{"compound": "beta-silicon nitride", "system": "H–Ti defect pair (Hᵢ–Ti_{Si}), spin magnetic moments of 1 and 0 μB in charge states -2 and -3, respectively, metastable in charge state -2", "method": "r2SCAN meta-GGA", "remark": "the pair isn't bound at some charges; such energies were too low in their lab check", "vertical photoionization energy (electron release from charge -3) [eV]": 1.72, "vertical emission energy if radiative (hole capture at charge -3) [eV]": 3.27}
{"compound": "monoclinic hafnium oxide", "system": "W–Si defect pair (W_{Hf}–Si_{Hf}), spin magnetic moments of 1 and 2 μB in charge states -1 and -2, respectively, metastable in charge state -1", "method": "DD-r²SCAN", "remark": "may be a broken-symmetry spin state; a lower electronic state was found; such values missed their lab check", "vertical photoionization energy (electron release from charge -2) [eV]": 2.75}
{"compound": "gallium nitride", "system": "vacancy–P defect pair (V_{N}–P_{N}), spin magnetic moments of 0 and 1 μB in charge states +1 and 0, respectively, metastable in charge state +1", "method": "DD-r²SCAN", "remark": "such values missed their lab check", "vertical photoionization energy (electron release from charge 0) [eV]": 1.61, "vertical emission energy if radiative (hole capture at charge 0) [eV]": 2.08, "vertical photoionization energy (hole release from charge +1) [eV]": 3.65}
{"compound": "HZO", "space_group": "Pc, No. 7", "system": "Sc replacing Hf, total magnetic moment 2 μB for q = +1 and 1 μB for q = 0", "method": "r2SCAN meta-GGA", "remark": "the same atoms are lower as another defect; one charge would lose its carrier to a band; the host also self-traps holes; such energies were too low in their lab check", "vertical photoionization energy (hole release from charge +1) [eV]": 0.73}
{"compound": "rutile titanium dioxide", "space_group": "P4₂/mnm, No. 136", "system": "Ti monovacancy, total magnetic moment 2 μB for q = 0 and 1 μB for q = -1", "method": "HISS", "remark": "one charge is never the lowest (negative U); depends on the cell's size; the host also self-traps holes; such values missed their lab check", "vertical photoionization energy (hole release from charge 0) [eV]": 3.73}
{"compound": "IGZO", "space_group": "P2/m, No. 10", "system": "N–Li defect pair (N_{O}–Li_{Zn}), ordered cations, at the O site with nearest neighbours 2 Ga + 2 Zn (d_avg = 2.03 Å), spin moment 1 μB in the -1 charge state and 0 μB in the -2 charge state", "method": "HSE06 hybrid DFT", "remark": "the pair isn't bound at some charges; such energies were too low in their lab check", "vertical photoionization energy (electron release from charge -2) [eV]": 1.72, "vertical emission energy if radiative (hole capture at charge -2) [eV]": 1.30}
{"compound": "corundum (alumina)", "system": "Ta interstitial, total magnetic moment 2 μB for q = +1 and 1 μB for q = 0", "method": "r2SCAN meta-GGA", "remark": "such energies were too low in their lab check", "vertical photoionization energy (electron release from charge 0) [eV]": 2.66, "vertical emission energy if radiative (hole capture at charge 0) [eV]": 4.49}
{"compound": "gallium arsenide", "system": "vacancy–Si defect pair (V_{Ga}–Si_{As}), total magnetic moment 0 μB for q = -2 and 1 μB for q = -3", "method": "r2SCAN meta-GGA", "remark": "the pair isn't bound at some charges; such energies were too low in their lab check", "vertical photoionization energy (electron release from charge -3) [eV]": 0.16, "vertical emission energy if radiative (hole capture at charge -3) [eV]": 0.80}
{"compound": "beta-gallium oxide", "system": "Se replacing O, O site surrounded by 4 Ga atoms averaging 2.01 Å away, m_tot(q = +5) = 1 μB, m_tot(q = +4) = 0 μB", "method": "HSE06 hybrid DFT", "remark": "it has rearranged away from the named sites; one charge is never the lowest (negative U); an unsure charge correction; the host also self-traps holes; such energies were too low in their lab check", "vertical photoionization energy (hole release from charge +5) [eV]": 2.03}
{"compound": "bixbyite indium oxide", "space_group": "Ia3̄, No. 206", "system": "Se replacing O, total magnetic moment 1 μB for q = +1 and 0 μB for q = 0", "method": "HSE06 hybrid DFT", "remark": "one charge is never the lowest (negative U); such energies were too low in their lab check", "vertical photoionization energy (electron release from charge 0) [eV]": 2.13}
{"compound": "zinc-blende ZnS", "space_group": "F-43m", "system": "vacancy of S, net spin 1 μB at charge -1 and 0 μB at charge -2", "method": "r2SCAN meta-GGA", "remark": "such energies were too low in their lab check", "vertical photoionization energy (electron release from charge -2) [eV]": 0.67, "vertical emission energy if radiative (hole capture at charge -2) [eV]": 2.04}
{"compound": "β-silicon carbide", "system": "C monovacancy, total magnetic moment 0 μB for q = +2 and 1 μB for q = +1", "method": "HSE06 hybrid DFT", "remark": "such energies were too low in their lab check", "vertical photoionization energy (electron release from charge +1) [eV]": 1.09, "vertical emission energy if radiative (hole capture at charge +1) [eV]": 1.14}
{"compound": "MgO", "space_group": "Fm-3m", "system": "Zr on Mg's site, net spin 1 μB at charge +1 and 2 μB at charge 0", "method": "HISS", "remark": "such values missed their lab check", "vertical photoionization energy (electron release from charge 0) [eV]": 2.54, "vertical emission energy if radiative (hole capture at charge 0) [eV]": 5.27}
{"compound": "silicon", "system": "O–N defect pair (Oᵢ–Nᵢ), total magnetic moment 0 μB for q = +1 and 1 μB for q = 0", "method": "DD-r²SCAN", "remark": "one charge is never the lowest (negative U); such values missed their lab check", "vertical photoionization energy (electron release from charge 0) [eV]": 0.92, "vertical emission energy if radiative (hole capture at charge 0) [eV]": 0.23}
{"compound": "quartz (silica)", "space_group": "P3₂21, No. 154", "system": "Cu–B defect pair (Cuᵢ–B_{Si}), spin magnetic moments of 1 and 0 μB in charge states -1 and -2, respectively, metastable in charge state -2", "method": "HISS", "remark": "one charge is never the lowest (negative U); such values missed their lab check", "vertical photoionization energy (electron release from charge -2) [eV]": 3.18, "vertical emission energy if radiative (hole capture at charge -2) [eV]": 5.80}
{"compound": "tetragonal rutile tin dioxide", "system": "O monovacancy, total magnetic moment 0 μB for q = +2 and 1 μB for q = +1", "method": "DD-r²SCAN", "remark": "such values missed their lab check", "vertical photoionization energy (electron release from charge +1) [eV]": 2.02, "vertical emission energy if radiative (hole capture at charge +1) [eV]": 1.97}
{"compound": "C-type yttrium oxide", "system": "Bi replacing Y, 6-fold O-coordinated Y site, mean distance 2.28 Å, total magnetic moment 1 μB for q = -1 and 0 μB for q = -2, metastable configuration for q = -2", "method": "r2SCAN meta-GGA", "remark": "one charge is never the lowest (negative U); such energies were too low in their lab check", "vertical photoionization energy (electron release from charge -2) [eV]": 1.93}
{"compound": "monoclinic zirconia", "system": "Ba replacing Zr, total magnetic moment 1 μB for q = +1 and 0 μB for q = 0", "method": "HSE06 hybrid DFT", "remark": "the same atoms are lower as another defect; the host also self-traps holes; such energies were too low in their lab check", "vertical photoionization energy (hole release from charge +1) [eV]": 2.19}
{"compound": "gallium phosphide", "system": "As replacing Ga, total magnetic moment 0 μB for q = 0 and 1 μB for q = -1", "method": "HSE06 hybrid DFT", "remark": "such energies were too low in their lab check", "vertical photoionization energy (electron release from charge -1) [eV]": 0.76, "vertical emission energy if radiative (hole capture at charge -1) [eV]": 1.50}
{"compound": "hexagonal boron nitride", "system": "Al replacing B, total magnetic moment 0 μB for q = 0 and 1 μB for q = -1", "method": "HISS", "remark": "one charge is never the lowest (negative U); such values missed their lab check", "vertical photoionization energy (electron release from charge -1) [eV]": 2.54, "vertical emission energy if radiative (hole capture at charge -1) [eV]": 3.72}